At the DFT (PBEsol) level, NbZn2Sn in P4/mmm, tetragonal shows a ΔE_f of -0.04 eV per atom.

According to r2SCAN+D3(BJ), Mo2VS3Se3 in Cm, monoclinic (remark: doubtful: it includes the strain energy of another functional's geometry) has a ΔE_f of -0.89 eV per atom.

According to hybrid DFT (HSE06), V4Pd in Fmmm has a ΔE_f of -0.14 eV per atom.

At the hybrid DFT (HSE06) level, Sr2HfIrO6 in C2/m, monoclinic shows a ΔE_f of -2.56 eV per atom.